DFT results

Formula & Space group & Theory & Calculated band gap [eV] \\
\hline
CoRh$_2$TeO$_8$ & Cmmm, orthorhombic & HSE06 & 0.0 \\